Calculations on the reaction Ta((CH3)3CN)(N(CH3)2)* → Ta(N(CH3)2)* + (CH3)3CN* on Al-terminated Al3Ta(110) precovered with 17.2 Al per nm² (1.4 nm² cell) with optB88-vdW//rev-vdW-DF2 (remark: the same calculation in rev-vdW-DF2 missed its lab check on clean surfaces' barriers; the surface itself rearranges; the barrier may be too high, as the path starts above the reactants' lowest state; the saddle has no imaginary mode on a rigid slab; a lower path, on which other bonds change too, may exist) yield a reaction barrier measured from the adsorbed reactant of 0.75 eV. With r²SCAN+rVV10//rev-vdW-DF2, we obtain for the reaction Ru(CH2CHCH2)2(cod)* → Ru(CH2CHCH2)(cod)* + CH2CHCH2* on Ru(0001) precovered with 7.5 NH per nm² (1.59 nm² cell, cod: 1,5-cyclooctadiene) (remark: the same calculation in rev-vdW-DF2 missed its lab check on clean surfaces' barriers; the layer has a lower arrangement that the search missed) a reaction barrier measured from the adsorbed reactant of 1.38 eV and a transition-state energy relative to the gas-phase reactant of 0.31 eV. Calculations on the elementary step CHC(O)CCHO* + * → CC(O)CCHO* + H* on Ir(100) with optB88-vdW//rev-vdW-DF2 (remark: the same calculation in rev-vdW-DF2 missed its lab check) yield a reaction barrier measured from the adsorbed reactant of 1.11 eV. Calculations on on Pt(111), the step Pt(cyclo-C(CH₂)CHCHCHCH)(CH₃)₃(a) → Pt(CH₃)₃(a) + cyclo-C(CH₂)CHCHCHCH(a) with RPBE//rev-vdW-DF2 (remark: an adsorbate's ring lies on the surface, and has nearly left its metal) yield a reaction barrier measured from the adsorbed reactant of 0.00 eV. Calculations on the reaction CH3CH(CH3)NCCH2* → CH3C(CH3)NCCH2* + H* on Ni/Si-terminated NiSi(010) (axes b < a < c) with optB88-vdW//rev-vdW-DF2 (remark: the same calculation in rev-vdW-DF2 missed its lab check) yield a reaction barrier measured from the adsorbed reactant of 0.97 eV and a transition-state energy relative to the gas-phase reactant of -1.92 eV. With optB88-vdW//rev-vdW-DF2, we obtain for the reaction Hf(cyclo[CCHCHCHCH])Cp(NH)* → Hf(cyclo[CCHCHCHCH])(NH)* + (Cp)* on Hf/N-terminated HfN(100) (remark: the same calculation in rev-vdW-DF2 missed its lab check) a reaction barrier measured from the adsorbed reactant of 0.87 eV. Calculations on SiClN(CH₃)₂(a) → SiN(CH₃)₂(a) + Cl(a) on CoSi₂(110)-Co/Si with rev-vdW-DF2 (remark: this method missed its lab check) yield a reaction barrier measured from the adsorbed reactant of 0.39 eV. With optB88-vdW//rev-vdW-DF2, we obtain for the reaction CN* → C* + N* on Al-terminated D023-ZrAl3(110) (remark: the same calculation in rev-vdW-DF2 missed its lab check) a reaction barrier measured from the adsorbed reactant of 1.17 eV. Calculations on the reaction Rh(hfac)(CO)2* → Rh(hfac)(CO)* + CO* on Rh(111) precovered with 5.7 NH per nm² (1.57 nm² cell, hfac: hexafluoroacetylacetonate) with RPBE//rev-vdW-DF2 yield a reaction barrier measured from the adsorbed reactant of 0.23 eV, a transition-state energy relative to the gas-phase reactant of -0.22 eV and a TS energy shift, covered minus clean surface, gas-referenced of -0.08 eV. With r²SCAN+rVV10//rev-vdW-DF2, we obtain for the surface reaction MoOCl₄_ad → MoCl₄_ad + O_ad on Si-terminated Mo₃Si(110) in the presence of 7.4 coadsorbed Cl per nm² (1.35 nm² cell) (remark: the same calculation in rev-vdW-DF2 missed its lab check on clean surfaces' barriers; the layer rearranges into a higher form than its reference, and a lower one may exist) a reaction barrier measured from the adsorbed reactant of 1.28 eV. Calculations on the reaction Ni(CH3CH(CH2)CH3)Cl* → Ni(CH3C(CH2)CH3)Cl* + H* on Al-terminated Ni2Al3(10-11) with RPBE//rev-vdW-DF2 (remark: the barrier may be too low, as DFT didn't follow the whole path) yield a reaction barrier measured from the adsorbed reactant of 0.38 eV. With rev-vdW-DF2, we obtain for the reaction Mo(PhMe)2* → Mo(cyclo[C(CH2)CHCHCHCHCH])(PhMe)* + H* on Mo(110) precovered with 1.1 PhMe per nm² (1.75 nm² cell) (remark: this method missed its lab check on clean surfaces' barriers; the barrier may be far too high, as the path may not begin at the reactant's lowest pose) a reaction barrier measured from the adsorbed reactant of 0.41 eV and a TS energy shift, covered minus clean surface, gas-referenced of 0.35 eV. Calculations on MoF₆* → MoF₅* + F* on H-precovered, Si-terminated tetragonal MoSi₂(112) (7.3 H/nm²) (1.24 nm² cell) with RPBE//rev-vdW-DF2 (remark: the layer rearranges into a higher form than its reference, and a lower one may exist; a ligand has nearly left the adsorbed molecule; the surface itself rearranges; the saddle is mainly another motion than the bond's breaking) yield a reaction barrier measured from the adsorbed reactant of 0.47 eV. With r²SCAN+rVV10//rev-vdW-DF2, we obtain for the reaction Zr(CH3O)(MeCp)* → Zr(CH3O)* + (MeCp)* on Si-terminated ZrSi2(021) (axes c < a < b) (remark: the same calculation in rev-vdW-DF2 missed its lab check; close to its periodic image, so may depend on the cell's size; the barrier may be too low, as DFT didn't follow the whole path; a much lower path may exist) a reaction barrier measured from the adsorbed reactant of 2.08 eV. With optB88-vdW//rev-vdW-DF2, we obtain for the reaction Al(acac)I* → AlI* + acac* on Al/Cu-terminated η2-CuAl(001) (axes b < c < a) (acac: acetylacetonate) (remark: the same calculation in rev-vdW-DF2 missed its lab check) a reaction barrier measured from the adsorbed reactant of 1.64 eV. Calculations on the decomposition of Si₃H₈* into SiH₃SiH₂SiH₂* and H* over Si-terminated C54 TiSi₂(111) with N(CH₃)₂ preadsorbed at 3.7 × 10¹⁴ cm⁻² (1.36 nm² cell) with rev-vdW-DF2 (remark: this method missed its lab check on clean surfaces' barriers; an adsorbed state may be short-lived; it may split as it lands; the surface itself rearranges; the layer rearranges into a higher form than its reference, and a lower one may exist) yield a reaction barrier measured from the adsorbed reactant of 0.89 eV.